At the DFT-PBEsol level, Al1 Au3 La2 Sn4 (space group P-4m2) shows a density of 9.568 g/cm³, a mean distance to the nearest neighbour of 2.838 Å, a lattice constant a of 4.577 Å, a lattice constant c of 11.36 Å and a mean distance from the Au site to its first shell of neighbours of 2.740 Å.

At the DFT (r2SCAN) level, Ca1 Ga1 N1 O1 (space group Pca21) shows a density of 4.131 g/cm³, a mean distance to the nearest neighbour of 2.022 Å, a lattice constant a of 5.920 Å, a lattice constant b of 7.186 Å, a lattice constant c of 5.284 Å and a mean distance from the Ca site to its 4 nearest neighbours of 2.319 Å.

According to DFT (r2SCAN), Zn4NiAgGa2 (space group P4/mmm) has a density of 7.945 g/cm³, a mean distance to the nearest neighbour of 2.551 Å, a lattice constant a of 4.782 Å, a lattice constant c of 5.188 Å and a mean distance from the Ag site to its 10 nearest neighbours of 2.711 Å.

At the DFT-PBEsol level, Ba1 Ga4 O8 Sr1 (space group P1) shows a density of 5.005 g/cm³, a mean distance to the nearest neighbour of 1.943 Å, a lattice constant a of 5.251 Å, a lattice constant b of 5.281 Å, a lattice constant c of 8.667 Å and a mean distance from the Ga site to its 4 nearest neighbours of 1.848 Å.

At the DFT (r2SCAN) level, C1 N3 V1 Zr3 (space group P4/mmm) (remark: not the ground state) shows a density of 6.719 g/cm³, a mean distance to the nearest neighbour of 2.248 Å, a lattice constant a of 4.562 Å, a lattice constant c of 4.497 Å and a mean distance from the V site to its 6 nearest neighbours of 2.270 Å.

At the DFT (r2SCAN) level, Mo4 Sc1 V1 (space group C2/m) shows a density of 8.310 g/cm³, a mean distance to the nearest neighbour of 2.687 Å, a lattice constant a of 10.09 Å, a lattice constant b of 3.150 Å, a lattice constant c of 6.351 Å and a β of the conventional cell of 108.3 °.

According to DFT (r2SCAN), Cd3 Cu2 O5 (space group Immm) has a density of 7.598 g/cm³, a mean distance to the nearest neighbour of 2.045 Å, a lattice constant a of 3.154 Å, a lattice constant b of 3.798 Å, a lattice constant c of 19.87 Å and a mean distance from the Cd site to its first shell of neighbours of 2.448 Å.

According to hybrid DFT (HSE06), Se4 Sr1 Y2 (space group P2/m) has a density of 4.551 g/cm³, a mean distance to the nearest neighbour of 2.878 Å, a lattice constant a of 7.044 Å, a lattice constant b of 4.175 Å, a lattice constant c of 7.558 Å and a β of the conventional cell of 107.4 °. When Se4 Sr1 Y2 (CaFe2O4 type, Pnma) is measured, the density is 5 g/cm³ (X-ray density).